Simulation summary

At the r2SCAN meta-GGA level, LuY<sub>2</sub>Mg<sub>3</sub>Cu<sub>3</sub> [Amm2] shows a density of 5.44 g/cm^3, an energy relative to competing phases of 9 meV per atom, a cohesive energy of 3.46 eV/atom and a Fermi-level density of states of 0.76 per eV per atom.